Simulation summary

vanadium(V) oxide (space group #65)
functional: GGA-PBEsol
near-Fermi-level density of states (DOS, window half-width ≈ 0.2 eV): 0.185 states/eV per atom

CoFe (space group #221)
functional: GGA-PBEsol
remark: without LO-TO splitting
top zone-centre optical mode: 250 cm^-1

La<sub>3</sub>Mg (space group #221)
functional: LDA
mean carrier speed at the Fermi energy: 4.001 10⁵ m/s
G<sub>H</sub>: 19.43 GPa
Young's modulus (Voigt–Reuss–Hill average): 49.26 GPa
elastic constant C<sub>11</sub>: 55.15 GPa
elastic constant C<sub>12</sub>: 25.44 GPa
elastic constant C<sub>44</sub>: 23.25 GPa

DyMn<sub>2</sub>CP (space group #63)
functional: GGA-PBE
a: 3.641 angstrom
lattice parameter b: 10.42 angstrom
cell parameter along the c axis: 6.880 angstrom